Q: What does the learned potential PET-OMATPES, at its own relaxed structure and not DFT's give for CsBiUO6 (space group Imma, #74)?
A: The MLIP-relaxed volume is 18.79 Å3/atom, the formation energy from a machine learning potential at its own optimized geometries is -2.211 eV per atom and the energy relative to competing phases from a machine-learning potential at its own optimized geometries is 28 meV/atom.